Calculated properties

Crystal & Space group & System & Functional & Remark & Result \\
\hline
reaction Al(CH3CH(CH2)CH3)2(Cp)* → Al(CH3CH(CH2)CH3)(Cp)* + CH3CH(CH2)CH3* on Al-terminated D023-ZrAl3(110) & - & - & harmonic transition-state theory on rev-vdW-DF2 & this method missed its lab check on barriers & log10 of the forward rate coefficient in s⁻¹ at 200 °C 11.2; log10 of the forward rate coefficient in s⁻¹ at 300 °C 11.4; log10 of the forward rate coefficient in s⁻¹ at 400 °C 11.6; lg(k$_{rev}$/s⁻¹) at 300 °C, site-normalised, unit coverages 6.8; log₁₀ of the surface reaction probability per collision from the gas phase at 300 °C 0.0 \\
H at an interstitial site near the interface between (001)-oriented silicon and its SiO$_2$ overlayer in model 2 & - & Δz = 1.1 Å into Si from interface 1, 2 Si bonded in the +1 state, 1 Si in the -1 state & HISS & one site in one model; shallow levels aren't counted; includes a wider rearrangement of the stack; its depth differs with its charge & energetically favored charge state with E$_F$ at the VBM of silicon 1 e; q at E$_F$ = E$_{CBM}$ of Si -1 e \\
interstitial oxygen in amorphous indium gallium zinc oxide (In:Ga:Zn = 4:2:3) & - & at a site where it rests at charge 0 as a peroxide ion, with O bonded to In at 2.14 Å, In at 2.25 Å, In at 2.34 Å, and O bonded to In at 2.15 Å, Fermi level at the conduction band minimum, against ½O2 & DD-PBE0 & a learned potential made the glass; not checked against measurements, and a related check on crystals missed; one site in one model & energy of formation for charge state 0 0.94 eV \\
GaAl$_3$P$_4$ & P$\bar{4}$3m, #215 & Ca replacing Al, chemically ordered alloy & hybrid DFT (HSE06) & not converged with the cell's size; not checked against measurements & zero-phonon line (ZPL) for electron capture at q = 0 1.88 eV; relaxation energy for electron capture in charge state 0 0.29 eV; mean phonon energy ħω for electron capture at q = 0 34 meV; lower bound to the Huang-Rhys S factor for electron capture at a centre in charge state 0 8.5; classical energy barrier to non-radiative electron capture by the defect in charge state 0 2.18 eV; vertical emission energy for radiative electron capture by the 0 state 1.59 eV \\
hydroxylated α-Al2O3(0001), with 15.3 bridging OH per nm² & - & reaction O-GaEt2* + H2O → O-GaEt(OH)* + C2H6 (co-reactant's ligand exchange; following O-H* + GaEt3 → O-GaEt2* + C2H6; the grafted Ga is bonded to one O and one OH of the surface), 1.37 nm² cell & transition-state theory on r2SCAN+rVV10 & this method missed its lab check on barriers & log10 of the barrier-crossing rate in s⁻¹ per vacant site from the gas phase at 100 °C and 1 Torr -2.0; log10 of the barrier-crossing rate in s⁻¹ per vacant site from the gas phase at 200 °C and 1 Torr -1.0; log10 of the barrier-crossing rate in s⁻¹ per vacant site from the gas phase at 300 °C and 1 Torr -0.4; log10 of the barrier-crossing rate in s⁻¹ per vacant site from the gas phase at 400 °C and 1 Torr 0.1; log10 of the rate constant (s⁻¹) for reaction from the adsorbed state at 100 °C -0.3; log10 of the rate constant (s⁻¹) for reaction from the adsorbed state at 200 °C 2.7 \\
4H-SiC & - & complex of Mg replacing Si and antisite Si on the C sublattice, 4H polytype, charge +3, Cs symmetry, local vibrational mode: the 2nd highest of 4, mostly of atoms other than the defect's Si, in a phonon gap & HSE06 at r2SCAN's lattice & its lab check passed, but had no case like this & mode frequency (harmonic) 684 cm^-1 \\
ZnTe & - & interstitial H atom, total magnetization (μB): 0 for q = +1, 1 for q = 0 & r2SCAN + one-dimensional multiphonon theory with HSE06 coupling & one charge is never the lowest (negative U); such values missed their lab check badly, and real capture can be far faster & σ$_n$ (direct multiphonon, 300 K, q = +1) 9.8e-14 cm² \\
Pca2₁ HfO$_2$ with 12.5% Y on cation sites, compensated by vacancies on 3.12% of O sites & - & ε$_{xx}$ = ε$_{yy}$ = 0% referred to the polar phase's (001) plane, this phase's own lowest-energy orientation, one SQS realization, Hf$_{28}$Y$_4$O$_{62}$ & DFT (LDA) & not checked against measurements & relative energy with respect to the ferroelectric Pca2_1 film 0.0 meV per formula unit \\